Calculated properties

Compound	Symmetry	Case	Method	Result
ZnSiN2	#156	+1.5% uniaxial strain along [11-20], other dimensions held	DFT (PBEsol)	wavenumber of the lowest-lying optical phonon at the Brillouin zone centre (negative if imaginary) 163.0 cm-1
ordered AuCd0.5Zn1.5Al0.5Ga0.5S4	#1	-	MACE-MPA-0 (machine-learned potential)	bulk modulus 47 GPa